Calculated properties

| compound | space group | case | method | remark | imaginary vibrational energy ħω of He in the fixed host (lowest of three modes) [meV] | ħω_2 of He in the frozen host (ω1 ≤ ω2 ≤ ω3) [meV] | vibrational quantum hν of He in a rigid host (stiffest of three modes) [meV] |
|---|---|---|---|---|---|---|---|
| ruthenium oxide RuO2 | P42/mnm | V_O–He complex, He next to 3 Ru and 1 O | DFT-r2SCAN | run without spin, though r2SCAN would give the crystal moments; it has a very soft mode at the vacancy, so its vibrations are rough | 6 | 37 | 64 |